Calculated properties

Compound  Symmetry  Theory  Remark  Magnetic moment [μB/atom]
Li3TbTl4  Im-3m  r2SCAN  4f moments left out  0.00
V6OsSi  Pm-3  r2SCAN  -  0.00